harmonic transition-state theory on r2SCAN+rVV10//rev-vdW-DF2 gives the dissociation of adsorbed CHOH into adsorbed COH and H on the Si/Ti-terminated Ti5Si3(0001) surface (remark: the same calculation in rev-vdW-DF2 missed its lab check on barriers; run without spin, with rev-vdW-DF2's change with spin added; the program warned about an electronic state; the saddle is mainly another motion than the bond's breaking) a log10 k_f(200 °C) in s⁻¹ of 4.1, a log10 k_f(300 °C) in s⁻¹ of 5.7, a log10 k_f(400 °C) in s⁻¹ of 6.8 and a log₁₀(k_−1/s⁻¹), reverse step, per site with θ = 1 for each reacting adsorbate, T = 300 °C of -2.6. harmonic transition-state theory on RPBE//rev-vdW-DF2 predicts that the reaction SiClI3* → SiClI2* + I* on Si-terminated TaSi2(10-12) (remark: the reactant is unbound in this method, so this means little) has a log10 k_f(200 °C) in s⁻¹ of 11.3, a log10 k_f(300 °C) in s⁻¹ of 11.5 and a log10 k_f(400 °C) in s⁻¹ of 11.7. harmonic transition-state theory on RPBE//rev-vdW-DF2 predicts that the reaction AlH(N(CH3)3)* → Al(N(CH3)3)* + H* on Al/Rh-terminated RhAl(110) has a log10 k_f(200 °C) in s⁻¹ of 13.0, a log10 k_f(300 °C) in s⁻¹ of 13.1, a log10 k_f(400 °C) in s⁻¹ of 13.1 and a log₁₀(k_−1/s⁻¹), reverse step, per site with θ = 1 for each reacting adsorbate, T = 300 °C of 10.9. harmonic transition-state theory on rev-vdW-DF2 gives the reaction CH2OH* → CH2* + OH* on Si-terminated CoSi2(111) (remark: this method missed its lab check on barriers) a log10 k_f(200 °C) in s⁻¹ of 9.2, a log10 k_f(300 °C) in s⁻¹ of 9.8, a log10 k_f(400 °C) in s⁻¹ of 10.1 and a log₁₀(k_−1/s⁻¹), reverse step, per site with θ = 1 for each reacting adsorbate, T = 300 °C of -0.3. harmonic transition-state theory on rev-vdW-DF2 predicts that the reaction Si2Cl6* → 2 SiCl3* on Si-terminated Mo5Si3(110) (remark: this method missed its lab check on barriers; the path may rise further; a lower path, on which other bonds change too, may exist; only an estimate, as no saddle converged) has a log10 k_f(200 °C) in s⁻¹ of 5.1, a log10 k_f(300 °C) in s⁻¹ of 6.2, a log10 k_f(400 °C) in s⁻¹ of 7.0, a log₁₀(k_−1/s⁻¹), reverse step, per site with θ = 1 for each reacting adsorbate, T = 300 °C of -9.3 and a log10 of the reaction probability per gas-surface collision at 300 °C of -6.5. harmonic transition-state theory on rev-vdW-DF2 predicts that the reaction Rh(Me-amd)(CO)* → Rh(Me-amd)* + CO* on Si-terminated MnP-type RhSi(011) (axes b < a < c) (Me-amd: N,N'-dimethylacetamidinate) (remark: this method missed its lab check on barriers) has a log10 k_f(200 °C) in s⁻¹ of -0.3, a log10 k_f(300 °C) in s⁻¹ of 2.0, a log10 k_f(400 °C) in s⁻¹ of 3.6 and a log₁₀(k_−1/s⁻¹), reverse step, per site with θ = 1 for each reacting adsorbate, T = 300 °C of 7.3. harmonic transition-state theory on r2SCAN+rVV10//rev-vdW-DF2 gives the reaction Ru(C2H5)Cp(CO)* → Ru(C2H5)(Cp)* + CO* on Ru(0001) (remark: the same calculation in rev-vdW-DF2 missed its lab check on barriers) a log10 k_f(200 °C) in s⁻¹ of 11.3, a log10 k_f(300 °C) in s⁻¹ of 11.7, a log10 k_f(400 °C) in s⁻¹ of 12.0 and a log₁₀(k_−1/s⁻¹), reverse step, per site with θ = 1 for each reacting adsorbate, T = 300 °C of 9.1. harmonic transition-state theory on optB88-vdW//rev-vdW-DF2 predicts that the reaction CNH2* → CNH* + H* on Si-terminated NbSi2(10-12) (remark: the same calculation in rev-vdW-DF2 missed its lab check on barriers; the surface itself rearranges) has a log10 k_f(200 °C) in s⁻¹ of 4.5, a log10 k_f(300 °C) in s⁻¹ of 6.1, a log10 k_f(400 °C) in s⁻¹ of 7.2 and a log₁₀(k_−1/s⁻¹), reverse step, per site with θ = 1 for each reacting adsorbate, T = 300 °C of 1.4.